## InAl2As3 (space group Imm2), (010) surface, 6.2 Å film
PBEsol+D3(BJ) results
conduction band minimum below the vacuum level: 5.01 eV

## Ga3AsSb2 (space group P3m1)
optB88-vdW results
remark: doubtful
electronic DOS in a window of about ±0.4 eV centered on the Fermi energy: 0.055 states/eV per atom